Formula, Symmetry, Method, Result
Mg4GaSb, R-3m, optB88-vdW, density of states within about 0.2 eV of the Fermi energy 0.178 states/eV per atom
ZnSnN2, P3m1, PBEsol, atomic volume 13.5 Å3/atom